When a Ga atom (bonded to 5 O; 3.05 Å from the defect) at interstitial H (charge -1; as a hydroxyl; nearest metals Ga at 2.4 Å, Zn at 2.8 Å, In at 2.9 Å, Ga at 3.0 Å and Ga at 3.2 Å) in InGaZnO4 in a low-density amorphous state at 5.24 g/cm³ is calculated with LAK on r2SCAN geometries (remark: such values missed their lab check; a learned potential made the glass; it may ionize in a larger cell; metals trap two of the electrons, and in HSE06 such forms are almost never as stable as charge +1; includes a lasting rearrangement of the glass; the sign means little, as η is near 1), the NQCC C_Q for Ga-71 is -15.3 MHz.